First-principles data

Calculations on GaB5Sb3As3 [Cm] with MACE-MPA-0 (machine-learned potential) yield a Hill shear modulus of 41.07 GPa, a VRH Young's modulus of 108.7 GPa, a largest normal-mode wavenumber at the simulation cell's Brillouin-zone center of 497.1 1/cm, a ΔE_mix vs. Cm GaB5As6 and Cm GaB5Sb6 of 57.25 meV/atom, a Poisson's ratio νH in the Hill approximation of 0.323 and a Vickers hardness (empirical model) of 6.201 GPa.